Within DFT (r2SCAN), Ba₆InGaO₁₀ (barium indium gallium oxide) in #121 (biaxially strained by +1.5% in the (001) plane) is found to have a lowest q = 0 optical phonon frequency ν_opt (minus sign if imaginary) of -56.27 1/cm. AgCu₂I₄ (silver copper iodide) in #111 was studied in DFT-PBEsol, where its single-crystal elastic constant C33 equals 27.29 GPa, its single-crystal elastic constant C44 equals 10.31 GPa, its polycrystalline Poisson's ratio ν (Hill average) equals 0.346, its polycrystalline longitudinal sound velocity equals 2.495 km s⁻¹, its polycrystalline transverse sound velocity equals 1.211 km s⁻¹ and its elastic-constant Debye temperature T_D equals 129.3 K. Within DFT (r2SCAN), Ge1 Ir2 Sb1 in #26 is found to have a V/N of 17.4 Å³ per atom. Within SCAN+rVV10, As1 Ca2 H1 in #164 is found to have an E_f of -0.76 eV atom⁻¹. Within PET-MAD-S 1.6+D3(BJ) (machine-learned potential), CsCaH2F in P4/mmm is found to have an isotropic shear modulus μ (Hill approximation) of 26.34 GPa, a polycrystalline Young's modulus (Hill) of 61.97 GPa, a single-crystal elastic constant C11 of 62.27 GPa, a single-crystal elastic constant C12 of 6.04 GPa, a single-crystal elastic constant C13 of 13.70 GPa and a single-crystal elastic constant C33 of 108.4 GPa. Within hybrid DFT (HSE06), ordered In₀.₄Al₀.₆N in #166 (+2% axial strain along [112̄0] at fixed cross-section) is found to have a calculated E_g^dir of 3.469 eV. Al4 As2 P1 Sb1 in #121 was studied in SCAN, where its m_e* equals 0.26 m_e. Within PET-OMat-S+D3(BJ) (machine-learned potential), CsBaP (cesium barium phosphide) in #129 is found to have a bulk modulus B of 16 GPa. h-BN in P63/mmc (+2.4% uniaxial strain along [1-100]) was studied in B3PW91, where its calculated band-gap energy equals 5.69 eV. As measured, unstrained BN (hexagonal (α-BN), P63/mmc) has a band gap of 6.0 eV (approximate). Within hybrid DFT (HSE06), SrAuSi (strontium gold silicide) in #194 is found to have a calculated band-gap energy of 0.00 eV. Within DFT (r2SCAN), ordered NbAs₀.₂₅P₀.₇₅ in #5 (biaxially strained by +1.5% in the (001) plane) is found to have a cell parameter a of 4.838 angstrom, a b-axis lattice constant of 11.70 angstrom, a c of 4.736 angstrom, a density ρ of 6.683 g cm⁻³, a mean NN distance of 2.552 angstrom and a shortest P–neighbor distance in the first coordination shell of 2.539 angstrom. Within GW (G0W0@HSE06), K₂TlInO₄ (potassium thallium indium oxide) in #10 is found to have a calculated band-gap energy of 3.05 eV. chalcopyrite CdGeAs₂ was studied in hybrid DFT (HSE06), where its calculated band-gap energy equals 0.48 eV. As measured, it has a band gap of 0.53 eV (chalcopyrite, 298 K). Within mBEEF, Zr₂Ge (zirconium germanide) in #140 is found to have a density of states within about 0.2 eV of the Fermi energy of 0.458 states/eV per atom. Within PET-OMat-S (machine-learned potential), ordered ZnTe₀.₂₅Se₀.₇₅ in #221 is found to have an E_f of -0.32 eV atom⁻¹. Within SevenNet-0 (machine-learned potential), TaIr₅ intermetallic in #65 (biaxially strained by +0.75% in the (001) plane) is found to have an E_strain of 1.443 meV per atom and an average in-plane stress (σ_xx + σ_yy)/2 (tensile > 0) of 2.033 GPa.